Calculated properties

Crystal & Symmetry & Functional & Result \\
\hline
Ca3SnI2 & Immm & r2SCAN+rVV10 & hole effective mass along a 0.18 m_0; b-axis hole mass m$_h$,b 1.2 m_0; m$_h$* (∥ c) 2.0 m_0 \\
TiTa$_2$VC$_4$ & P2/m, No. 10 & r²SCAN & avg. Bader vol. (Ti) 7.8 Å3; avg. Bader vol. (Ta) 10.4 Å3; avg. Bader vol. (V) 8.1 Å3; avg. Bader vol. (C) 11.6 Å3 \\
Ba2GaSn2 & Amm2 & r²SCAN & n(Sn 5s) per atom summed over filled states 1.6; Sn 5s-band center vs. E$_F$ (occupied states) -6.78 eV; n(Sn 5p) per atom summed over filled states 3.3; Sn 5p-band center vs. E$_F$ (occupied states) -1.59 eV \\
Co$_2$As$_2$O$_5$ & P-1, No. 2 & r2SCAN+U & n(O 2p) per atom summed over filled states 5.1; occupied O 2p band center relative to the valence band maximum -3.87 eV \\